Simulation summary

Calculations on trigonal MgIrP [No. 157] with r2SCAN meta-GGA yield a unit-cell parameter a of 6.363 Å and a c of 3.739 Å.

Calculations on cubic Pd7Au [No. 225] with r2SCAN-L yield a density of states within about 0.4 eV of the Fermi energy of 1.611 states/eV per atom.

Calculations on bismuth replacing rhodium in CsCl-type RhIn (1/16 substitution) with HSE06 hybrid DFT yield a ΔE_sub of 4.6 eV.

Calculations on neutral interstitial lithium in orthorhombic Sr2BeP2 [No. 36] (30-atom supercell, referenced to the pure elements) with HSE06 hybrid DFT (remark: doubtful: it includes the strain energy of another functional's geometry) yield a formation enthalpy of 0.2 eV.